Calculated properties

[PBEsol on HSE06 geometries] monoclinic HfO2 (P21/c), Rh on Hf's site, charge 0, spin 1/2, about C1 symmetry, nucleus: Hf with 7 O at 2.04 to 2.25 Å, 3.85 Å from the atom with the most spin (remark: hardly checked against measurements for such a metal; the isotropic part lacks core polarization): isotropic ¹⁷⁷Hf hyperfine coupling a = 4.40 MHz, axial ¹⁷⁷Hf hyperfine coupling b (A∥ = a + 2b) = 1.29 MHz